## Sc_Al substitutional defect at the 180° DW on (213̄0) in wz-AlN, an IDB* with a kink every 2½ cells, whose step moves those kinks, at +4% biaxial strain across the polar axis, charge 0, one defect per 83 Å² of wall
r2SCAN+rVV10 results
shortest bond of Sc (at its best place at the wall): 2.08 Å
Bader charge of Sc (at its best place at the wall): 1.91 e
shortest bond of Sc (in its preferred domain): 2.09 Å
Bader charge of Sc (in its preferred domain): 1.91 e